Simulation summary

r2SCAN meta-GGA predicts that Mn_Al at the Σ5 (210)[001] STGB in L1₂ Al3Sc (solute concentration at the boundary of 1 atom/1.12 nm²) (remark: not checked against measurements) has an energy change on moving the solute from a substitutional site in bulk Al3Sc to the most stable segregation site of -0.58 eV.
r2SCAN meta-GGA gives Si-for-Sc substitution at the CSL interface of Al3Sc(111) and N-terminated TiN(111) (0.87 nm² of interface per solute atom, surface cell ratio 1:4, relative rotation 0°, residual TiN strain -3.4% / -3.4%) (remark: not checked against measurements; an idealized interface, with no sites tried inside the TiN) an energy change on moving the solute from a substitutional site in bulk Al3Sc to the most stable segregation site of -0.79 eV.